Computed values

crystal & symmetry & functional & least vertical distance from the electrons' band to the next, near its edge, in HSE06, up to 5 eV [eV] \\
\hline
CdGa4Sb4Se & R3m & DFT-HSE06 & 0.21 \\
Ga$_2$Sn$_2$S$_5$ & Pna2$_1$, orthorhombic & DFT-HSE06 & 0.02 \\
Ag$_2$HgGeTe$_4$ & I$\bar{4}$, tetragonal & DFT-HSE06 & 1.83 \\
In$_4$SnSe$_8$ & R3m, rhombohedral & DFT-HSE06 & 0.73 \\